According to r2SCAN meta-GGA, a (1 0 0)-oriented tetragonal FeTi5Sb2 surface (I4/mcm) has a WF of 4.02 eV.